Calculated properties

* AcNiZn2 (Pnma, No. 62): r2SCAN meta-GGA volume 20.7 Å³ per atom
* KSmS2 (R-3m, No. 166): r2SCAN meta-GGA lattice thermal conductivity in its best direction at 300 K by the Boltzmann equation in r2SCAN 4.96 W/(m K)
* Ta5Ge3 (I4/mcm, No. 140): the Boltzmann equation for a metal (r2SCAN, scaled by Ziman's formula, with PBEsol's spin-orbit correction) phonon-limited resistivity at 77 K by Ziman's formula in r2SCAN, with any correction for spin-orbit coupling 7.15 μΩ cm
* ScP5O14 (Pnma): r2SCAN, from the elastic constants longitudinal sound speed of a polycrystal 6.10 km/s, shear sound speed of a polycrystal 3.40 km/s, Debye temperature from the elastic constants 476 K